Formula; System; Theory; Remark; Initial-state O 1s binding-energy shift (relative to its element's mean in the defect-free film) [eV]; Initial-state O 1s binding-energy shift (relative to the same atom without the defect) [eV]
InGaZnO4 (amorphous); "O atom (bonded to 2 Ga and 1 Zn; 2.23 Å from the defect) at interstitial H (charge -1; as a hydroxyl; nearest metals Zn at 2.3 Å, Zn at 2.5 Å, Zn at 2.6 Å, In at 2.7 Å and Ga at 3.3 Å)"; r2SCAN; "not checked against measurements; a learned potential made the glass; it may ionize in a larger cell; metals trap two of the electrons, and in HSE06 such forms are almost never as stable as charge +1; without the cell's charged background, about 0.2 eV higher per unit of positive charge; with the core hole its sign may differ"; -0.79; 0.02